Computed values

Formula & System & Theory & Remark & Relative permittivity εr in the a direction from the D–E chord between ±1 MV/cm & a-axis polarisation induced by a field of 1 MV/cm [μC/cm²] & Stored energy density at 1 MV/cm along a [J/cm³] \\
\hline
perovskite BaTiO3 with 7 Ca for Ba in 8 formula units & one quasi-random cell, stress-free, space group Pm, pseudocubic axes a ≤ b ≤ c, single domain at 0 K and fixed strain & r2SCAN+rVV10 with PBEsol's Born charges and ε∞ & this method missed its lab check; seems to include a switch that may be irreversible; the cell is polar, so this may be a frozen ferroelectric's response & 283 & 24.97 & 10.73 \\